Computed values

## Ag₂CuSb (P4/mmm, tetragonal)
r2SCAN results
electron occupation of the 4d subshell per silver atom: 9.8
normalized first moment of the occupied Ag 4d projected density of states about EF: -5.15 eV
electron occupation of the 3d subshell per copper atom: 9.8
normalized first moment of the occupied Cu 3d projected density of states about EF: -2.80 eV
electron occupation of the 5s subshell per antimony atom: 1.8
normalized first moment of the occupied Sb 5s projected density of states about EF: -9.62 eV

## Nb₃B₃C (Cmcm, orthorhombic)
r2SCAN results
average QTAIM atomic volume of Nb: 11.8 Å3
average QTAIM atomic volume of B: 8.8 Å3
average QTAIM atomic volume of C: 11.5 Å3